compound  symmetry  case  theory  E$_{surf}$ [J/m^2]
(111) Ni$_{2}$Si surface  Fm-3m  film 6.1 angstroms in thickness  MACE-MPA-0 (machine-learned potential)  1.40